* Rb2MgCl4 [I4/mmm]: r²SCAN+rVV10 rubidium electric field gradient (Vzz) -0.88 ×10²¹ V/m², (Vxx − Vyy)/Vzz at the Rb site 0.00, unsigned quadrupole coupling constant (QCC) of Rb 2.85 MHz, highest Rb NQR frequency 1.42 MHz, magnesium electric field gradient (Vzz) -0.40 ×10²¹ V/m², (Vxx − Vyy)/Vzz at the Mg site 0.00